When Ca(Ga)–Cl(O) in beta-Ga2O3 (q = +1, S = 1/2, O site (3 Ga neighbors, d_avg = 1.91 Å) and Ga site (6 O neighbors, d_avg = 2.00 Å), point group ~C1) is calculated with r2SCAN on HSE06 geometries, the total net spin on calcium atoms is 0.00 electrons, the total net spin on chlorine atoms is 0.00 electrons, the total net spin on gallium atoms is -0.02 electrons and the total net spin on oxygen atoms is 1.02 electrons.